DFT results

Bi₂CdO₆ (bismuth cadmium oxide) [P321] was studied in r²SCAN shifted to the HSE06 gap, where its long-wavelength index of refraction equals 2.40, its optical dielectric constant equals 5.76, its 589 nm refractive index equals 2.52, its optical birefringence (λ → ∞) equals 0.004, its birefringence at 589 nm equals 0.187 and its direct absorption edge (α = 1 μm⁻¹) equals 1.21 eV.